DFT results

Formula  Case  Method  Remark  Result
pristine TiN(100)  Mo(CO)6 adsorbed on a full inhibitor layer of trichloro(propyl)silane (bound by Si(nPr)Cl3 → SiC3H7Cl2* + Cl*; 1.7 per nm²), 1.78 nm² cell  transition-state theory on r²SCAN+rVV10  not checked against measurements; with estimated vibrations  Arrhenius activation energy of molecular desorption (250 °C) 1.11 eV; log10 of the prefactor of molecular desorption in s⁻¹ (250 °C) 18.9; log10 of the rate constant of molecular desorption in s⁻¹ (150 °C) 5.6; log10 of the rate constant of molecular desorption in s⁻¹ (250 °C) 8.2; log10 of the rate constant of molecular desorption in s⁻¹ (350 °C) 9.9
bare TaN(100), cubic phase, distorted  bis(acetylacetonato)dioxomolybdenum adsorbed, 1.54 nm² cell  rev-vdW-DF2//r²SCAN+rVV10  not checked against measurements; a structure isn't fully relaxed; crowded by its periodic images; its electronic state is in doubt; the adsorbed molecule has a nearly broken bond; the ideal slab's distortion is peculiar to this cell  molecular adsorption energy (negative if bound) -7.12 eV
pristine Cu(111)  tris(acetylacetonato)rhodium adsorbed, 1.48 nm² cell  r²SCAN+rVV10  a lower, reacted state exists  shortest distance from the molecule's H to the surface's Cu 2.32 Å; net Bader charge of the adsorbed molecule -0.07 e
aminated monoclinic HfO2(001) surface with 3.8 NH2 and 3.8 OH groups per nm² (all in bridging sites)  reaction Mo(CO)6 → Mo(CO)5* + CO, 1.06 nm² cell  ωB97M-V//r²SCAN+rVV10  r2SCAN+rVV10 missed its lab check on barriers; the slab has a lower form  activation barrier (from the adsorbed state) 1.30 eV; transition-state energy (relative to the separated reactants) 0.60 eV
pristine Ru(0001)  reaction Ru(tmm)(CO)3 → Ru(tmm)(CO)2* + CO* (Ru(tmm)(CO)3 = tricarbonyl(trimethylenemethane)ruthenium) at a full inhibitor layer of butylamine (bound by BuNH2 → C4H10N* + ½ H2; 2.5 per nm²), 1.57 nm² cell  optB88-vdW//r²SCAN+rVV10  not checked against measurements; the inhibitors move aside, over an unknown barrier  reaction energy (from the separated reactants to the adsorbed products) -2.73 eV
SiO2 (amorphous, dried, strained exposed Si, 1.4 free OH/nm²)  reaction O-H* + Hf(NMe2)4 → O-Hf(NMe2)3* + HNMe2 (Hf(NMe2)4 = tetrakis(dimethylamido)hafnium) at a full inhibitor layer of aniline (bound by aniline → C6H6N* + H*; 1.4 per nm²), 1.45 nm² cell, gas at 10 Pa  transition-state theory on rev-vdW-DF2//r²SCAN+rVV10  not checked against measurements; from a constrained structure, not a true saddle; one patch of a glass that a learned potential made; the slab has a lower form; with estimated vibrations  log10 of the net rate per site in s⁻¹, ignoring competing reactions (150 °C) 4.1; log10 of the net rate per site in s⁻¹, ignoring competing reactions (250 °C) 3.0; log10 of the net rate per site in s⁻¹, ignoring competing reactions (350 °C) 1.7
pristine W(110)  reaction [C2H3O2]* + WF6 → F* + [C2H3O2]WF5* at a full inhibitor layer of acetic acid (bound by AcOH → C2H3O2* + ½ H2; 7.4 per nm²), less one molecule per cell,, 1.48 nm² cell, gas at 10 Pa  transition-state theory on rev-vdW-DF2//r²SCAN+rVV10  not checked against measurements; a higher saddle may lie on the way; an unconfirmed saddle; with estimated vibrations  log10 of the reverse rate constant in s⁻¹ (400 °C) -1.5
amorphous Si3N4 with surface densities of 4.3 NH2 and 4.3 NH per nm²  reaction N-H* + HfCp(NMe2)3 → N-Hf(C5H5)(NMe2)2* + HNMe2 (HfCp(NMe2)3 = (cyclopentadienyl)tris(dimethylamido)hafnium) at a full inhibitor layer of octylphosphonic acid (bound by OctPO3H2 + NH2* → PC8H18O3* + NH3; 4.3 per nm²), 1.16 nm² cell, gas at 10 Pa  transition-state theory on optB88-vdW//r²SCAN+rVV10  not checked against measurements; from a constrained structure, not a true saddle; its edge-sharing tetrahedra may be unusually reactive; one patch of a glass that a learned potential made; other bonds change too; the slab has a lower form; with estimated vibrations  log10 of the rate constant of the reaction from the adsorbed state in s⁻¹ (250 °C) -131.5